{"compound": "a-SiO2 with a surface OH coverage of 4.1 per nm²", "system": "reaction [C2H3O2]* + HfCpCl3 → Cl* + [C2H3O2]Hf(C5H5)Cl2 (HfCpCl3 = trichloro(cyclopentadienyl)hafnium) at a full inhibitor layer of acetic acid (bound by AcOH + OH* → C2H3O2* + H2O; 3.4 per nm²), less one molecule per cell,, simulation cell cross-section 1.45 nm²", "method": "ωB97M-V//r2SCAN+rVV10", "remark": "not checked against measurements; one patch of a glass that a learned potential made; the slab has a lower form", "reaction energy to the adsorbed products, relative to the separated reactants [eV]": -0.80, "energy of the separated products relative to the separated reactants [eV]": 0.28}
{"compound": "HCOOH* → HCOO* + H* on EtCp-precovered Ru(0001) (1.3 EtCp/nm²)", "system": "cell cross-section 1.59 nm^2", "method": "r2SCAN+rVV10//rev-vdW-DF2", "remark": "not checked against measurements", "reaction energy for separately adsorbed reactants and products [eV]": -1.42}
{"compound": "clean (110) surface of molybdenum", "system": "reaction IiPr → C9H15N2* + H* (by C-H scission; IiPr = 1,3-diisopropylimidazol-2-ylidene), simulation cell cross-section 1.12 nm²", "method": "RPBE//r2SCAN+rVV10", "remark": "not checked against measurements", "reaction energy with the products still adsorbed and the surface annealed, referenced to the separated reactants [eV]": -1.26}
{"compound": "reaction Ni(tmeda)Cl2* → Ni(CH3N(CH3)CH2CHN(CH3)CH3)Cl2* + H* on Si-terminated NiSi2(111)", "system": "tmeda: tetramethylethylenediamine", "method": "optB88-vdW//rev-vdW-DF2", "remark": "this method puts whole depositions too far uphill", "reaction energy for separately adsorbed reactants and products [eV]": 0.71}